Simulation summary

Crystal & Space group & System & Functional & Remark & Isotropic ¹⁹F hyperfine coupling constant [MHz] & Anisotropic ¹⁹F hyperfine constant b (A∥ = a + 2b) [MHz] \\
\hline
monoclinic HfO2 & P21/c & F on O's site next to Ti on Hf's site, charge -1, spin 1, on the O site with 3 Hf at a mean 2.08 Å, about C1 symmetry, nucleus: F with 2 Hf at 2.10 to 2.22 Å and 1 Ti at 2.22 Å, part of the defect, 2.22 Å from the atom with the most spin & r2SCAN on HSE06 geometries & in a test radical the isotropic part was over 25% off the all-electron value & 12.3 & 5.41 \\